First-principles data

| compound | space group | system | functional | remark | result | experiment |
|---|---|---|---|---|---|---|
| Sc5Ru4Rh(110) slab | P4/mmm | t_film = 9.0 Å | HISS | doubtful: it includes the strain energy of another functional's geometry | surface formation energy 2.11 J m-2 | - |
| Na2LiPSe4(100) slab | I-4 | t_film = 14.2 Å | r²SCAN+D3(BJ) | - | ionisation energy 5.85 eV | - |
| lithium hexafluorostannate (Li2SnF6) | P42/mnm | (001) facet, t_film = 4.6 Å | LDA | - | ionisation energy 8.83 eV | - |
| Cs2RbScF6 | - | thin (110)-oriented layer, slab thickness of about 13 Å, indexed in the ordered cell, F atoms nearest the surface replaced with H | HISS+SOC | - | ionisation energy 5.73 eV | - |
| orthorhombic KCNS(010) slab | - | t_film = 16.4 Å | MACE-MPA-0 (machine-learned potential) | - | surface formation energy 0.20 J m-2 | - |
| NbCo | P63/mmc | - | PBEsol | - | a-axis length 4.965 Å; c-axis length 7.687 Å; calculated density 9.218 g/cm^3; average distance from each atom to its closest neighbor 2.493 Å; minimum distance between any two atoms 2.321 Å | - |
| magnesium orthovanadate (Mg3V2O8) | Cmce | - | PBEsol+SOC | - | computed largest eigenvalue gap in the neighborhood of the Fermi level 3.458 eV; computed HOMO-LUMO gap 3.458 eV | optical gap = 3.85 eV (fundamental absorption boundary, optical absorption) |
| PtIn4 | P4/nbm | (101) surface, 8.5 Å film | HSE06 | - | work function Φ 4.20 eV | - |
| B2 MnPd | - | Zr substituting for Mn, substituted fraction x = 1/16 | r²SCAN | - | D(E) averaged from about 0.4 eV below to about 0.4 eV above E_F 0.512 states/eV per atom; degree of spin polarisation around E_F -0.12 %; total spin moment per cell 4.733 Bohr magnetons; largest single-site spin moment (m_max) 4.337 Bohr magnetons | - |
| SrAl2Ge2O8 | P-3 | - | MS-B86bl | - | computed largest eigenvalue gap in the neighborhood of the Fermi level 4.431 eV; computed HOMO-LUMO gap 4.431 eV | - |
| Y2Cr3Al | R-3m | - | r²SCAN | - | D(E) averaged from about 0.4 eV below to about 0.4 eV above E_F 1.255 states/eV per atom | - |
| Ti4Pt4Ge3Si | R3m | Zr substituting for Ti (site 1 of 4), substituted fraction x = 1/12 | r²SCAN | - | a-axis length 4.204 Å; c-axis length 41.23 Å; average nearest-neighbor distance at the 4-coordinate dopant site 2.650 Å; lattice volume change on a per-atom basis 1.003 % | - |